With BEEF-vdW, we obtain for Hf substituting for Sc in Lu2ScAlO6 (R3) (1 in 4) a total magnetic moment per cell of 1 μB and a maximum local spin moment of 0.196 μB.
Calculations on Va_Cl (q = 0) in ClO₃Tl (R3m) (supercell of 35 atoms) with r²SCAN yield a total magnetic moment per cell of 0.999 μB.
With r²SCAN, we obtain for Na_Ca in CaNi₂O₈P₂ (R3̄) (site fraction 1/4) a total magnetic moment per cell of 0.997 μB and a maximum local spin moment of 1.773 μB.
With PBEsol, we obtain for Hf_Y in yttrium iridium oxide (Y₆IrO₁₂) (R3̄) (site fraction 1/12) a total magnetic moment per cell of 5 μB and a maximum local spin moment of 1.023 μB.
Calculations on N_O (2-fold site) in As₂CaGa₂O₇ (R32) (site fraction 1/21) with r2SCAN+rVV10 yield a total magnetic moment per cell of 1 μB and a maximum local spin moment of 0.683 μB.
With optB86b-vdW, we obtain for Al_B in CuAl2-type iron hemiboride (site fraction 1/8) (remark: doubtful) a total magnetic moment per cell of 30.13 μB.
Calculations on Va_Se (q = 0) (site 4 of 4) in Pb₇SSe₄Te₂ (I4mm) (supercell of 28 atoms) with r2SCAN+rVV10 yield a total magnetic moment per cell of 0.000 μB and a maximum local spin moment of 0.000 μB.
Calculations on N substituting for O (site 3 of 3) in Na3InP2O8 (C2/m) (1 in 24) with LDA yield a total magnetic moment per cell of 1 μB and a maximum local spin moment of 0.812 μB.
With PBEsol, we obtain for Se_Ga (q = 0) in a sheet of gallium(II) selenide (supercell of 36 atoms) a total magnetic moment per cell of 1 μB and a maximum local spin moment of 0.167 μB.
With r²SCAN, we obtain for Sn substituting for V in MnBiVO5 (P-1) (1 in 4) a total magnetic moment per cell of 1 μB and a maximum local spin moment of 4.237 μB.
Calculations on Mn substituting for In in delafossite CuInO2 (R-3m) (1 in 7) with PBEsol+SOC yield a total magnetic moment per cell of 3.963 μB, a maximum local spin moment of 3.743 μB and a maximum absolute local orbital moment of 0.016 μB.
With r²SCAN, we obtain for As_P (site 2 of 2) in Cu₂MgO₈P₂ (P1) (site fraction 1/8) a total magnetic moment per cell of 0.000 μB and a maximum local spin moment of 0.722 μB.
With r²SCAN, we obtain for H substituting for O (5-fold site) in Sr3SiO5 (P4/ncc) (1 in 20) a total magnetic moment per cell of 1 μB and a maximum local spin moment of 0.064 μB.
With rVV10, we obtain for Nb substituting for Ge in orthorhombic GeS (Pnma) (1 in 16) a total magnetic moment per cell of 3 μB and a maximum local spin moment of 1.562 μB.
With r²SCAN, we obtain for Ru_Co in intermetallic CoPd₂Al₃ (P4/mmm) (site fraction 1/4) (remark: doubtful) a total magnetic moment per cell of 1.215 μB.
Calculations on Re_W in tungsten aluminum oxide (WAlO₄) (Cmmm) (site fraction 1/4) with PBEsol yield a total magnetic moment per cell of 0.996 μB.
With LDA, we obtain for Bi_Cu in 3R delafossite CuO₂Y (site fraction 1/13) a total magnetic moment per cell of 2 μB and a maximum local spin moment of 1.170 μB.
With r2SCAN+rVV10, we obtain for Al_Zn (8-fold site) in intermetallic Sc₅CoZn₄ (P4/mmm) (site fraction 1/16) (remark: doubtful) a total magnetic moment per cell of 2.213 μB.
Calculations on Co substituting for Hf in HfO2 (P42/nmc) (25% Co) with MGGAC yield a total magnetic moment per cell of 5.005 μB and a maximum local spin moment of 3.347 μB.
With PBEsol, we obtain for Ca_Mg (site 1 of 2) in magnesium molybdenum indium oxide (Mg₂MoInO₆) (R3) (site fraction 1/8) a total magnetic moment per cell of 4 μB and a maximum local spin moment of 0.558 μB.
Calculations on Cr substituting for Cu (site 2 of 3) in gamma-CuMoO4 (P-1) (1 in 6) with r²SCAN yield a total magnetic moment per cell of 7 μB.
Calculations on N_S (site 3 of 5) in rubidium indium sulfide (Rb₄In₂S₅) (P1̄) (x_N = 5%) with PBEsol yield a total magnetic moment per cell of 1 μB and a maximum local spin moment of 0.719 μB.
With PBEsol, we obtain for Bi_Te (site 1 of 2) in barium indium telluride (BaIn₂Te₄) (Cccm) (site fraction 1/16) a total magnetic moment per cell of 1 μB and a maximum local spin moment of 0.334 μB.
Calculations on Pt substituting for Li (site 1 of 2) in Li2MgMnF6 (R3) (1 in 8) with r2SCAN+rVV10 yield a total magnetic moment per cell of 21 μB and a maximum local spin moment of 4.388 μB.
With PBEsol, we obtain for Mn_Rb (q = 0) in rubidium manganese selenide (Rb₂Mn₃Se₄) (Ibam) (supercell of 36 atoms) (remark: not the ground state) a total magnetic moment per cell of 64 μB and a maximum local spin moment of 4.365 μB.
Calculations on a neutral Ga vacancy (site 2 of 2) in CrGa2AlO6 (R3) (40-atom cell) with PBEsol+U yield a total magnetic moment per cell of 8.999 μB and a maximum local spin moment of 2.594 μB.
Calculations on P_O (5-fold site) in orthorhombic lanthanum scandium oxide (Pnma) (x_P = 4.17%) with vdW-DF-cx yield a total magnetic moment per cell of 1 μB and a maximum local spin moment of 0.494 μB.
Calculations on Zn_Al (site 2 of 2) in potassium aluminum sulfide (KAlS₂) (C2) (site fraction 1/8) with mBJ yield a total magnetic moment per cell of 1 μB and a maximum local spin moment of 0.339 μB.
With r²SCAN, we obtain for Bi_Te in Cd₂Mg₂S₃Te (R3m) (site fraction 1/4) (remark: doubtful: the moment doesn't fit the electron count, so bands are partly filled on this k-mesh) a total magnetic moment per cell of 0.778 μB and a maximum local spin moment of 0.261 μB.
Calculations on Bi_Te (site 1 of 3) in ordered MoS₁.₂₅Te₀.₇₅ (Pm) (site fraction 1/6) with LDA (remark: doubtful: the moment doesn't fit the electron count, so bands are partly filled on this k-mesh) yield a total magnetic moment per cell of 0.706 μB and a maximum local spin moment of 0.193 μB.
With PBEsol, we obtain for La substituting for Sr in SrO2 (Cmcm) (1 in 12) a total magnetic moment per cell of 1 μB and a maximum local spin moment of 0.467 μB.
With PBEsol, we obtain for Va_Al (q = 0) (site 2 of 2) in indium gallium aluminum phosphide (InGaAl₂P₄) (R3m) (supercell of 32 atoms) (remark: doubtful) a total magnetic moment per cell of 1.072 μB.